First-principles data

We ran PBEsol ΔSCF on r²SCAN geometries on As on Ga's site in zinc-blende GaP (space group F-43m) (charge +2, atom: Ga with 4 P at 2.34 to 2.42 Å, 3.9 Å from the defect) (remark: such values missed their lab check, which had only other elements; metastable, as the same atoms form a lower defect; one k-point can split like atoms by about 0.3 eV) and found that its Ga 2p binding energy shift with respect to the pristine bulk is 0.61 eV.

We ran HSE06 ΔSCF on r²SCAN geometries on a Ga atom (with a share of the trapped electrons; neighbours O at 1.89, 1.91, 2.06 and 2.08 Å; nearest metal In at 2.75 Å; 1.75 Å from the defect) at an O vacancy (charge 0; the missing O was bonded to 1 In and 2 Ga; nearest metals In at 1.5 Å, Ga at 1.8 Å, Ga at 2.5 Å, Ga at 3.0 Å and Ga at 3.6 Å) in a-InGaO (In:Ga = 1:1) (remark: not checked against measurements; a learned potential made the glass) and found that its Ga 2p core-level binding energy shift relative to the Ga average in the defect-free film is -0.35 eV.

We ran r²SCAN ΔSCF on HSE06 geometries on a Ga atom (bonded to 2 N at 1.89 to 1.95 Å and 2 O at 1.98 to 2.00 Å; bonded to the added O; 0.8 Å into the GaN from the interface at the Ga face (0001) of GaN) at an N vacancy with added O (charge +1; 1.3 Å into the GaN from the interface at the Ga face (0001) of GaN) in a stack of SiO₂ on polar-face GaN (remark: atoms' shifts narrowly missed their lab check; one small model of the interface) and found that its Ga 2p core-level shift (CLS) from the mean binding energy inside the GaN in the absence of the defect is 1.55 eV.

We ran HSE06 ΔSCF on r²SCAN geometries on a Ga atom (with a share of the trapped electrons; neighbours O at 1.89, 1.98 and 2.00 Å; nearest metal Zn at 2.54 Å; 2.34 Å from the defect) at interstitial H (charge -1; as a hydroxyl; nearest metals Zn at 2.3 Å, Ga at 2.3 Å, Ga at 2.4 Å, Ga at 2.7 Å and Ga at 3.0 Å) in a-GaZnO (Ga:Zn = 5:1) (remark: not checked against measurements; a learned potential made the glass; metals trap two of the electrons; includes a lasting rearrangement of the glass; without the cell's charged background, about 0.2 eV higher per unit of positive charge) and found that its Ga 2p core-level binding energy shift relative to the Ga average in the defect-free film is -0.68 eV.